{"compound": "adsorbate-free InP(111)A in its (2×2) phase", "system": "neutral C atom on P's site, 1.80 nm² cell", "method": "RPBE//r2SCAN+rVV10", "remark": "r2SCAN+rVV10 missed its lab check; a carrier lies partly on the slab's underside; its electronic state is in doubt", "segregation energy from the sixth atomic layer to the second atomic layer (a fourfold site) (negative if favourable) [eV]": 0.02}